crystal	symmetry	case	theory	remark	result
(101) surface of α-cristobalite SiO₂ with 4.9 Q³ silanols/nm²	-	band of the Si-O stretch of OH bonded to Si (mixed with the bend of OH bonded to Si; motion of the slab's own bonds; 8 modes per cell) at the reacting site before the step O-H* + SiMe3Cl → O-SiMe2Cl* + CH4, 1.6 nm² cell	PBEsol	such values missed their lab check in r2SCAN+rVV10	intensity-weighted band center in the harmonic approximation 910 cm-1
zinc-blende AlAs	F-43m	C on As's site next to a vacancy of As, charge +2, Cs symmetry, local vibrational mode: the 4th highest of 8, mostly of atoms other than the defect's C	r²SCAN	the structure may be metastable in r2SCAN; may lie within the host's longitudinal optical band	harmonic frequency ω 426 cm-1